At the r2SCAN level, PrIr4B4 [P42/n] shows an elastic constant (C11) of 342 GPa, an elastic constant (C12) of 177 GPa, an elastic constant (C13) of 191 GPa, an elastic constant (C33) of 420 GPa, an elastic constant (C44) of 89.5 GPa and an elastic constant (C66) of 94.9 GPa.

According to r2SCAN+U+rVV10, MnMo2F12 [P-1] has an elastic constant (C11) of 37.3 GPa, an elastic constant (C12) of 10.3 GPa, an elastic constant (C13) of 11.3 GPa, an elastic constant (C22) of 43.1 GPa, an elastic constant (C23) of 17.3 GPa and an elastic constant (C33) of 32.2 GPa.

At the r2SCAN level, V5GeSi2 [I4/mcm] shows an elastic constant (C11) of 403 GPa, an elastic constant (C12) of 91.4 GPa, an elastic constant (C13) of 113 GPa, an elastic constant (C33) of 335 GPa, an elastic constant (C44) of 125 GPa and an elastic constant (C66) of 114 GPa.

At the r2SCAN level, Mg2ZnBN3 [P63/mmc] shows an elastic constant (C11) of 193 GPa, an elastic constant (C12) of 95.5 GPa, an elastic constant (C13) of 59.2 GPa, an elastic constant (C33) of 261 GPa and an elastic constant (C44) of 27.4 GPa.